crystal & symmetry & case & functional & remark & result \\
\hline
PdAuNiSn2 & P3m1 & lead-for-tin substitution (next to 3 Ni and 3 Pd), 1-in-12 replacement & PET-MAD-S 1.6 (machine-learned potential) & - & substitution energy 0.68 eV \\
SrBiO2Br & P21/m & (010) surface, 8.5 Å film & TASK & - & ionization energy 5.85 eV \\
VCo3Ni2 & C2/m & - & PBEsol+DMFT & - & calculated band gap 0.00 eV \\
Hf2CSb & R-3m & (11-20) surface, 8.5 Å film & DFT-HSE06 & doubtful: it includes the strain energy of another functional's geometry & surface energy 1.78 J/m² \\
MoPt2 & Cmmm & - & DFT-PBEsol & - & calculated band gap 0.00 eV \\
MgHfIr2 & P4/mmm & (1 1 0) slab, film 4.5 angstroms in thickness & DFT (LDA) & - & work function 4.27 eV \\
InAl2N3 & Cc & (0 1 0) slab, film 4.9 angstroms in thickness & DFT-r2SCAN & - & surface energy 2.12 J/m² \\
RuPdGa2 & Fm-3m & (1 1 0) slab, film 10.7 angstroms in thickness & DFT-PBEsol & - & surface energy 1.34 J/m² \\
MnCo2 & Cmcm & (0 0 1) slab, film 3.9 angstroms in thickness & PBEsol+SOC & - & magnetic moment 0.80 μB per atom \\
TiMnSb & P4/nmm & (0 0 1) slab, film 18.1 angstroms in thickness & DFT-PBEsol & - & work function 3.66 eV \\
Ba2Pb4HfO8 & I4/mmm & - & SevenNet-0 (machine-learned potential) & - & bulk modulus 83 GPa \\
CaHI & P4/nmm & atomically thin sheet, 2L & TASK & - & ionization energy 6.90 eV \\
LiInSe2 & R-3m & - & PBEsol+D3 & - & volume 20.8 Å³ per atom \\
AuSnSb & P2_13 & selenium-for-antimony substitution, 1-in-8 replacement & PET-OMat-S (machine-learned potential) & - & substitution energy -0.29 eV \\
In15PbO24 & R-3 & - & OFR2 & doubtful & calculated widest gap near the Fermi level 0.795 eV \\
IrCo2Ni & P-6m2 & - & PET-OMat-S (machine-learned potential) & - & lowest optical phonon at the zone centre (negative if imaginary) 100.6 cm⁻¹ \\
ZrNbFe3Co & R3m & - & DFT-r2SCAN & not the ground state & density of states within about 0.4 eV of the Fermi level 1.043 states/eV per atom; spin polarisation near the Fermi level -12.09 % \\
KCaAs & P4/nmm & neutral arsenic monovacancy, 24-site supercell & DFT-r2SCAN & - & mean outward shift of the defect site's first shell of neighbours -0.063 Å; largest shift of a host atom 0.236 Å \\
Zr2CuS4 & I4_1/amd & neutral copper monovacancy, 28-atom simulation cell, with respect to the elemental phases & DFT-r2SCAN & - & formation energy 0.01 eV \\
super-Cmcm InSb & - & sodium-for-indium substitution (site 1 of 2), 1-in-12 replacement & DFT-PBEsol & - & lattice constant a 6.001 Å; lattice constant b 6.109 Å; lattice constant c 18.15 Å; mean distance from the doped site to its 8 nearest neighbours 3.266 Å; change in volume per atom 1.790 % \\
La2Pt2Sn & P2/m & - & DFT-PBEsol & - & volume 24.4 Å³ per atom \\
RuCo2Ni3Al6 & Pmm2 & gallium-for-nickel substitution (next to 8 Al, 5 Ni and 1 Ru), 1-in-6 replacement & PET-OMat-S (machine-learned potential) & - & substitution energy 1.69 eV \\
NaIn2GaI4 & P2/m & neutral gallium monovacancy, 32-atom simulation cell, with respect to the elemental phases & DFT-r2SCAN & - & formation energy 0.38 eV \\
PtCu2Al & C2/m & (0 1 0) slab, film 5.5 angstroms in thickness & DFT (LDA) & - & work function 4.48 eV \\
ordered Cd0.4Zn0.6Se & R3m & - & DFT-HSE06 & - & calculated smallest direct gap 1.734 eV \\
Zr5Te4 & I4/m & Mg substituting for Zr (7-fold site), 1 in 15 & DFT-r2SCAN & - & density of states within about 0.4 eV of the Fermi level 0.634 states/eV per atom \\
InAl5N5As & Cm & - & DFT-PBEsol & - & density of states within about 0.4 eV of the Fermi level 0.087 states/eV per atom \\
PtSnTa2Se8 & P3m1 & neutral selenium monovacancy (site 7 of 8), 36-site supercell & rev-vdW-DF2 & - & density of states within about 0.4 eV of the Fermi level 0.348 states/eV per atom \\
TaCo4Ag & F-43m & neutral silver antisite on the cobalt site, 24-site supercell & DFT-r2SCAN & - & density of states within about 0.4 eV of the Fermi level 0.844 states/eV per atom; spin polarisation near the Fermi level -46.11 %; largest spin moment on one atom 1.751 μB \\
In3BiTe4 & I4/mmm & (1 0 0) slab, film 6.2 angstroms in thickness & HISS & doubtful: it includes the strain energy of another functional's geometry & surface energy 0.17 J/m² \\
Ni6PtGe4 & P3m1 & - & DFT-HSE06 & - & density of states within about 0.4 eV of the Fermi level 0.335 states/eV per atom \\
PtCu3 & Pm-3m & - & HISS & - & density of states within about 0.4 eV of the Fermi level 0.238 states/eV per atom \\